Calculated properties

compound  space group  theory  ΔH_mix relative to SrAs2S4 (P1) and SrAs2Se4 (P1) [meV per atom]
As2S2Se2Sr  P1, no. 1  TM  -2.056
SrAs2Se3S  P1  TM  -10.91